Computed values

[r²SCAN] In3AuCa3Ge2 [P-62m]: shear modulus G = 41.3 GPa, elastic modulus = 100 GPa, ν = 0.22, density ρ = 6.33 g/cm³, hydrostatic bulk modulus = 58.9 GPa, elastic anisotropy (universal index) = 0.05
[r²SCAN+rVV10] GaHgSbTe [R3m]: shear modulus G = 22.5 GPa, elastic modulus = 58.4 GPa, ν = 0.30, density ρ = 6.88 g/cm³, hydrostatic bulk modulus = 48.3 GPa, elastic anisotropy (universal index) = 0.70